Simulation summary

Calculations on an O atom (bonded to 1 In and 3 Zn; 3.33 Å from the defect) at an O vacancy (charge 0; the missing O was bonded to 1 Ga and 2 Zn; nearest metals Zn at 1.7 Å, Ga at 1.9 Å, Zn at 2.5 Å, Zn at 3.3 Å and Ga at 3.8 Å) in amorphous InGaZnO4 with a low mass density of 5.53 g cm⁻³ with HSE06 on r2SCAN geometries (remark: such values missed their lab check; a learned potential made the glass; it may ionize in a larger cell) yield a quadrupole coupling C_Q of ¹⁷O of 2.05 MHz.